Relaxed structures from a DFT study of CH2OH adsorbed on Ir(111) precovered with 3.9 CO per nm²

They can include metastable forms and reference structures, such as a clean host or a free molecule. Learned potentials proposed many of the starting structures, and made any amorphous part.

A slab (C5H3Ir96O5), relaxed in rev-vdW-DF2 with the first 64 atoms held:
109
Lattice="10.9144 0 0 -5.4572 9.4522 0 0 0 27.5" pbc="T T F"
Ir 1.364 0.788 6
Ir 4.093 0.788 6
Ir 6.822 0.788 6
Ir 9.55 0.788 6
Ir 0 3.151 6
Ir 2.729 3.151 6
Ir 5.457 3.151 6
Ir 8.186 3.151 6
Ir -1.364 5.514 6
Ir 1.364 5.514 6
Ir 4.093 5.514 6
Ir 6.822 5.514 6
Ir -2.729 7.877 6
Ir 0 7.877 6
Ir 2.729 7.877 6
Ir 5.457 7.877 6
Ir 0 0 8.228
Ir 2.729 0 8.228
Ir 5.457 0 8.228
Ir 8.186 0 8.228
Ir -1.364 2.363 8.228
Ir 1.364 2.363 8.228
Ir 4.093 2.363 8.228
Ir 6.822 2.363 8.228
Ir -2.729 4.726 8.228
Ir 0 4.726 8.228
Ir 2.729 4.726 8.228
Ir 5.457 4.726 8.228
Ir -4.093 7.089 8.228
Ir -1.364 7.089 8.228
Ir 1.364 7.089 8.228
Ir 4.093 7.089 8.228
Ir 0 1.575 10.456
Ir 2.729 1.575 10.456
Ir 5.457 1.575 10.456
Ir 8.186 1.575 10.456
Ir -1.364 3.938 10.456
Ir 1.364 3.938 10.456
Ir 4.093 3.938 10.456
Ir 6.822 3.938 10.456
Ir -2.729 6.301 10.456
Ir 0 6.301 10.456
Ir 2.729 6.301 10.456
Ir 5.457 6.301 10.456
Ir -4.093 8.665 10.456
Ir -1.364 8.665 10.456
Ir 1.364 8.665 10.456
Ir 4.093 8.665 10.456
Ir 1.364 0.788 12.684
Ir 4.093 0.788 12.684
Ir 6.822 0.788 12.684
Ir 9.55 0.788 12.684
Ir 0 3.151 12.684
Ir 2.729 3.151 12.684
Ir 5.457 3.151 12.684
Ir 8.186 3.151 12.684
Ir -1.364 5.514 12.684
Ir 1.364 5.514 12.684
Ir 4.093 5.514 12.684
Ir 6.822 5.514 12.684
Ir -2.729 7.877 12.684
Ir 0 7.877 12.684
Ir 2.729 7.877 12.684
Ir 5.457 7.877 12.684
Ir 5.465 0.018 14.903
Ir -1.367 2.377 14.894
Ir 1.377 2.362 14.9
Ir 4.095 2.356 14.938
Ir 6.814 2.363 14.9
Ir -0.004 4.714 14.9
Ir 2.739 4.74 14.913
Ir 5.463 4.739 14.906
Ir 8.189 4.718 14.903
Ir -1.36 7.083 14.888
Ir 1.378 7.083 14.899
Ir 4.104 7.073 14.935
Ir 6.82 7.086 14.913
Ir -5.442 9.431 14.905
Ir -2.724 9.442 14.893
Ir 2.743 9.446 14.893
Ir -0.007 1.575 17.046
Ir -1.329 8.633 17.044
Ir 2.727 1.573 17.105
Ir 8.208 1.558 17.055
Ir 1.377 3.924 17.062
Ir 4.104 3.934 17.064
Ir 6.832 3.927 17.057
Ir -2.688 6.314 17.058
Ir -0.008 6.309 17.05
Ir 1.385 8.668 17.062
Ir 4.097 8.694 17.071
Ir -4.063 8.708 17.185
Ir 5.479 1.568 17.308
Ir -1.354 3.94 17.32
Ir 2.713 6.3 17.304
Ir 5.499 6.296 17.296
C 5.529 1.572 19.149
C 2.542 6.295 19.138
C 5.689 6.27 19.127
C -1.344 3.922 19.158
C -3.735 9.192 19.198
O 2.386 1.061 19.275
H 1.716 1.726 19.538
H -3.032 8.489 19.665
H -4.675 9.244 19.762
O 5.562 1.578 20.306
O -1.327 3.904 20.316
O 2.435 6.291 20.29
O 5.823 6.277 20.278

A slab (C5H3Ir96O5), relaxed in rev-vdW-DF2 with the first 64 atoms held:
109
Lattice="10.9144 0 0 -5.4572 9.4522 0 0 0 27.5" pbc="T T F"
Ir 1.364 0.788 6
Ir 4.093 0.788 6
Ir 6.822 0.788 6
Ir 9.55 0.788 6
Ir 0 3.151 6
Ir 2.729 3.151 6
Ir 5.457 3.151 6
Ir 8.186 3.151 6
Ir -1.364 5.514 6
Ir 1.364 5.514 6
Ir 4.093 5.514 6
Ir 6.822 5.514 6
Ir -2.729 7.877 6
Ir 0 7.877 6
Ir 2.729 7.877 6
Ir 5.457 7.877 6
Ir 0 0 8.228
Ir 2.729 0 8.228
Ir 5.457 0 8.228
Ir 8.186 0 8.228
Ir -1.364 2.363 8.228
Ir 1.364 2.363 8.228
Ir 4.093 2.363 8.228
Ir 6.822 2.363 8.228
Ir -2.729 4.726 8.228
Ir 0 4.726 8.228
Ir 2.729 4.726 8.228
Ir 5.457 4.726 8.228
Ir -4.093 7.089 8.228
Ir -1.364 7.089 8.228
Ir 1.364 7.089 8.228
Ir 4.093 7.089 8.228
Ir 0 1.575 10.456
Ir 2.729 1.575 10.456
Ir 5.457 1.575 10.456
Ir 8.186 1.575 10.456
Ir -1.364 3.938 10.456
Ir 1.364 3.938 10.456
Ir 4.093 3.938 10.456
Ir 6.822 3.938 10.456
Ir -2.729 6.301 10.456
Ir 0 6.301 10.456
Ir 2.729 6.301 10.456
Ir 5.457 6.301 10.456
Ir -4.093 8.665 10.456
Ir -1.364 8.665 10.456
Ir 1.364 8.665 10.456
Ir 4.093 8.665 10.456
Ir 1.364 0.788 12.684
Ir 4.093 0.788 12.684
Ir 6.822 0.788 12.684
Ir 9.55 0.788 12.684
Ir 0 3.151 12.684
Ir 2.729 3.151 12.684
Ir 5.457 3.151 12.684
Ir 8.186 3.151 12.684
Ir -1.364 5.514 12.684
Ir 1.364 5.514 12.684
Ir 4.093 5.514 12.684
Ir 6.822 5.514 12.684
Ir -2.729 7.877 12.684
Ir 0 7.877 12.684
Ir 2.729 7.877 12.684
Ir 5.457 7.877 12.684
Ir 5.482 0.009 14.914
Ir 8.173 0.011 14.931
Ir 6.829 2.34 14.931
Ir 1.367 2.376 14.906
Ir 4.105 2.356 14.892
Ir 9.547 2.359 14.906
Ir -2.723 4.724 14.895
Ir 0.011 4.722 14.909
Ir 2.716 4.717 14.903
Ir 5.465 4.709 14.884
Ir -4.083 7.08 14.89
Ir -1.365 7.085 14.902
Ir 1.363 7.098 14.9
Ir 4.085 7.095 14.885
Ir -5.444 9.448 14.926
Ir -2.718 9.451 14.902
Ir 5.438 6.285 17.046
Ir -1.352 8.668 17.042
Ir 0.028 1.568 17.058
Ir 2.728 1.562 17.056
Ir -1.371 3.971 17.061
Ir 4.111 3.959 17.054
Ir 6.823 3.979 17.058
Ir -0.012 6.3 17.06
Ir 2.761 6.292 17.052
Ir 4.127 8.636 17.068
Ir -4.09 8.654 17.113
Ir -2.731 6.321 17.21
Ir 5.432 1.608 17.313
Ir 8.236 1.598 17.286
Ir 1.369 3.94 17.305
Ir 1.382 8.622 17.291
C 5.223 1.705 19.137
C 8.435 1.711 19.118
C 1.378 3.936 19.147
C 1.353 8.391 19.119
C -3.041 6.833 19.211
O -3.726 8.146 19.275
H -3.072 8.824 19.544
H 7.186 6.124 19.688
H -2.097 6.905 19.768
O 5.081 1.764 20.286
O 8.559 1.786 20.266
O 1.383 3.932 20.305
O 1.327 8.24 20.267

A slab (C5H3Ir96O5), relaxed in rev-vdW-DF2 with the first 64 atoms held:
109
Lattice="10.9144 0 0 -5.4572 9.4522 0 0 0 27.5" pbc="T T F"
Ir 1.364 0.788 6
Ir 4.093 0.788 6
Ir 6.822 0.788 6
Ir 9.55 0.788 6
Ir 0 3.151 6
Ir 2.729 3.151 6
Ir 5.457 3.151 6
Ir 8.186 3.151 6
Ir -1.364 5.514 6
Ir 1.364 5.514 6
Ir 4.093 5.514 6
Ir 6.822 5.514 6
Ir -2.729 7.877 6
Ir 0 7.877 6
Ir 2.729 7.877 6
Ir 5.457 7.877 6
Ir 0 0 8.228
Ir 2.729 0 8.228
Ir 5.457 0 8.228
Ir 8.186 0 8.228
Ir -1.364 2.363 8.228
Ir 1.364 2.363 8.228
Ir 4.093 2.363 8.228
Ir 6.822 2.363 8.228
Ir -2.729 4.726 8.228
Ir 0 4.726 8.228
Ir 2.729 4.726 8.228
Ir 5.457 4.726 8.228
Ir -4.093 7.089 8.228
Ir -1.364 7.089 8.228
Ir 1.364 7.089 8.228
Ir 4.093 7.089 8.228
Ir 0 1.575 10.456
Ir 2.729 1.575 10.456
Ir 5.457 1.575 10.456
Ir 8.186 1.575 10.456
Ir -1.364 3.938 10.456
Ir 1.364 3.938 10.456
Ir 4.093 3.938 10.456
Ir 6.822 3.938 10.456
Ir -2.729 6.301 10.456
Ir 0 6.301 10.456
Ir 2.729 6.301 10.456
Ir 5.457 6.301 10.456
Ir -4.093 8.665 10.456
Ir -1.364 8.665 10.456
Ir 1.364 8.665 10.456
Ir 4.093 8.665 10.456
Ir 1.364 0.788 12.684
Ir 4.093 0.788 12.684
Ir 6.822 0.788 12.684
Ir 9.55 0.788 12.684
Ir 0 3.151 12.684
Ir 2.729 3.151 12.684
Ir 5.457 3.151 12.684
Ir 8.186 3.151 12.684
Ir -1.364 5.514 12.684
Ir 1.364 5.514 12.684
Ir 4.093 5.514 12.684
Ir 6.822 5.514 12.684
Ir -2.729 7.877 12.684
Ir 0 7.877 12.684
Ir 2.729 7.877 12.684
Ir 5.457 7.877 12.684
Ir 5.467 0.01 14.896
Ir 8.199 0.007 14.883
Ir -1.352 2.369 14.927
Ir 1.353 2.358 14.914
Ir 4.103 2.355 14.903
Ir 6.828 2.358 14.908
Ir -2.719 4.722 14.912
Ir -0.01 4.711 14.91
Ir 2.721 4.73 14.912
Ir 5.466 4.719 14.878
Ir -1.367 7.075 14.906
Ir 1.369 7.077 14.91
Ir 4.082 7.083 14.904
Ir 6.821 7.08 14.896
Ir -5.441 9.449 14.933
Ir -2.729 9.449 14.896
Ir 5.451 6.276 17.047
Ir -1.332 8.672 17.045
Ir 8.192 1.55 17.063
Ir 2.756 1.575 17.063
Ir 1.387 3.936 17.068
Ir 4.111 3.935 17.061
Ir 6.802 3.956 17.061
Ir 0.008 6.314 17.064
Ir -4.07 8.644 17.097
Ir 1.384 8.664 17.063
Ir 4.08 8.659 17.065
Ir -2.736 6.346 17.197
Ir 0.027 1.553 17.309
Ir 5.479 1.577 17.322
Ir -1.366 3.958 17.286
Ir 2.739 6.299 17.317
C 0.104 1.423 19.14
C -1.466 4.074 19.12
C 5.47 1.566 19.159
C 2.743 6.287 19.157
C -3.058 6.838 19.204
O -3.753 8.142 19.27
H -3.109 8.818 19.569
H 7.174 6.12 19.678
H -2.118 6.92 19.767
O 0.175 1.322 20.292
O 5.458 1.553 20.317
O -1.544 4.166 20.273
O 2.745 6.28 20.314

A slab (C5H3Ir96O5), relaxed in rev-vdW-DF2 with the first 64 atoms held:
109
Lattice="10.9144 0 0 -5.4572 9.4522 0 0 0 27.5" pbc="T T F"
Ir 1.364 0.788 6
Ir 4.093 0.788 6
Ir 6.822 0.788 6
Ir 9.55 0.788 6
Ir 0 3.151 6
Ir 2.729 3.151 6
Ir 5.457 3.151 6
Ir 8.186 3.151 6
Ir -1.364 5.514 6
Ir 1.364 5.514 6
Ir 4.093 5.514 6
Ir 6.822 5.514 6
Ir -2.729 7.877 6
Ir 0 7.877 6
Ir 2.729 7.877 6
Ir 5.457 7.877 6
Ir 0 0 8.228
Ir 2.729 0 8.228
Ir 5.457 0 8.228
Ir 8.186 0 8.228
Ir -1.364 2.363 8.228
Ir 1.364 2.363 8.228
Ir 4.093 2.363 8.228
Ir 6.822 2.363 8.228
Ir -2.729 4.726 8.228
Ir 0 4.726 8.228
Ir 2.729 4.726 8.228
Ir 5.457 4.726 8.228
Ir -4.093 7.089 8.228
Ir -1.364 7.089 8.228
Ir 1.364 7.089 8.228
Ir 4.093 7.089 8.228
Ir 0 1.575 10.456
Ir 2.729 1.575 10.456
Ir 5.457 1.575 10.456
Ir 8.186 1.575 10.456
Ir -1.364 3.938 10.456
Ir 1.364 3.938 10.456
Ir 4.093 3.938 10.456
Ir 6.822 3.938 10.456
Ir -2.729 6.301 10.456
Ir 0 6.301 10.456
Ir 2.729 6.301 10.456
Ir 5.457 6.301 10.456
Ir -4.093 8.665 10.456
Ir -1.364 8.665 10.456
Ir 1.364 8.665 10.456
Ir 4.093 8.665 10.456
Ir 1.364 0.788 12.684
Ir 4.093 0.788 12.684
Ir 6.822 0.788 12.684
Ir 9.55 0.788 12.684
Ir 0 3.151 12.684
Ir 2.729 3.151 12.684
Ir 5.457 3.151 12.684
Ir 8.186 3.151 12.684
Ir -1.364 5.514 12.684
Ir 1.364 5.514 12.684
Ir 4.093 5.514 12.684
Ir 6.822 5.514 12.684
Ir -2.729 7.877 12.684
Ir 0 7.877 12.684
Ir 2.729 7.877 12.684
Ir 5.457 7.877 12.684
Ir 2.741 0 14.908
Ir 8.197 0.005 14.926
Ir 6.827 2.348 14.897
Ir 9.547 2.344 14.907
Ir 1.366 2.369 14.912
Ir 4.096 2.367 14.896
Ir -2.718 4.723 14.888
Ir 0.011 4.72 14.903
Ir 2.728 4.71 14.932
Ir 5.442 4.717 14.905
Ir -4.089 7.093 14.878
Ir -1.355 7.104 14.907
Ir 1.38 7.086 14.896
Ir 4.093 7.092 14.903
Ir 0.001 9.447 14.909
Ir 5.448 9.449 14.909
Ir 0.023 1.565 17.062
Ir 2.741 1.569 17.06
Ir 5.449 1.581 17.058
Ir -1.374 3.956 17.053
Ir 6.84 3.958 17.051
Ir -2.733 6.291 17.06
Ir 0.015 6.301 17.066
Ir 2.728 6.3 17.075
Ir 5.495 6.285 17.051
Ir -4.072 8.65 17.064
Ir 1.368 8.641 17.065
Ir 4.136 3.934 17.201
Ir 8.182 1.601 17.302
Ir 1.358 3.931 17.298
Ir 4.123 8.636 17.3
Ir -1.351 8.655 17.314
C 8.075 1.74 19.137
C 1.123 3.91 19.128
C 4.227 8.504 19.13
C -1.345 8.669 19.155
C 4.256 3.985 19.341
H 5.305 3.804 19.619
H 3.62 3.171 19.711
H 4.477 5.856 19.849
O 3.768 5.185 19.877
O 7.997 1.832 20.288
O 0.955 3.882 20.271
O 4.305 8.393 20.281
O -1.342 8.68 20.311

A slab (C4Ir96O4), relaxed in rev-vdW-DF2 with the first 64 atoms held:
104
Lattice="10.9144 0 0 -5.4572 9.4522 0 0 0 27.5" pbc="T T F"
Ir 1.364 0.788 6
Ir 4.093 0.788 6
Ir 6.822 0.788 6
Ir 9.55 0.788 6
Ir 0 3.151 6
Ir 2.729 3.151 6
Ir 5.457 3.151 6
Ir 8.186 3.151 6
Ir -1.364 5.514 6
Ir 1.364 5.514 6
Ir 4.093 5.514 6
Ir 6.822 5.514 6
Ir -2.729 7.877 6
Ir 0 7.877 6
Ir 2.729 7.877 6
Ir 5.457 7.877 6
Ir 0 0 8.228
Ir 2.729 0 8.228
Ir 5.457 0 8.228
Ir 8.186 0 8.228
Ir -1.364 2.363 8.228
Ir 1.364 2.363 8.228
Ir 4.093 2.363 8.228
Ir 6.822 2.363 8.228
Ir -2.729 4.726 8.228
Ir 0 4.726 8.228
Ir 2.729 4.726 8.228
Ir 5.457 4.726 8.228
Ir -4.093 7.089 8.228
Ir -1.364 7.089 8.228
Ir 1.364 7.089 8.228
Ir 4.093 7.089 8.228
Ir 0 1.575 10.456
Ir 2.729 1.575 10.456
Ir 5.457 1.575 10.456
Ir 8.186 1.575 10.456
Ir -1.364 3.938 10.456
Ir 1.364 3.938 10.456
Ir 4.093 3.938 10.456
Ir 6.822 3.938 10.456
Ir -2.729 6.301 10.456
Ir 0 6.301 10.456
Ir 2.729 6.301 10.456
Ir 5.457 6.301 10.456
Ir -4.093 8.665 10.456
Ir -1.364 8.665 10.456
Ir 1.364 8.665 10.456
Ir 4.093 8.665 10.456
Ir 1.364 0.788 12.684
Ir 4.093 0.788 12.684
Ir 6.822 0.788 12.684
Ir 9.55 0.788 12.684
Ir 0 3.151 12.684
Ir 2.729 3.151 12.684
Ir 5.457 3.151 12.684
Ir 8.186 3.151 12.684
Ir -1.364 5.514 12.684
Ir 1.364 5.514 12.684
Ir 4.093 5.514 12.684
Ir 6.822 5.514 12.684
Ir -2.729 7.877 12.684
Ir 0 7.877 12.684
Ir 2.729 7.877 12.684
Ir 5.457 7.877 12.684
Ir 5.466 0.015 14.907
Ir -1.365 2.377 14.905
Ir 1.372 2.371 14.892
Ir 4.112 2.367 14.907
Ir 6.817 2.361 14.907
Ir -0.004 4.715 14.906
Ir 2.738 4.739 14.915
Ir 5.462 4.737 14.911
Ir 8.19 4.713 14.904
Ir -1.357 7.085 14.897
Ir 1.374 7.082 14.905
Ir 4.095 7.067 14.934
Ir 6.813 7.074 14.902
Ir -2.722 9.448 14.885
Ir 2.733 9.447 14.894
Ir 5.454 9.44 14.892
Ir 0.028 1.55 17.067
Ir 2.721 1.56 17.07
Ir 8.21 1.553 17.061
Ir 1.383 3.904 17.063
Ir 4.099 3.918 17.065
Ir 6.832 3.923 17.062
Ir -2.695 6.314 17.062
Ir -0.013 6.314 17.056
Ir -4.073 8.679 17.06
Ir -1.371 8.653 17.061
Ir 1.379 8.663 17.067
Ir 4.103 8.692 17.07
Ir 5.467 1.561 17.309
Ir -1.347 3.929 17.312
Ir 2.708 6.294 17.299
Ir 5.5 6.298 17.298
C 2.535 6.284 19.136
C 5.679 6.29 19.136
C 5.477 1.57 19.153
C -1.355 3.927 19.156
O 5.484 1.576 20.308
O -1.36 3.925 20.312
O 2.425 6.278 20.287
O 5.795 6.285 20.286
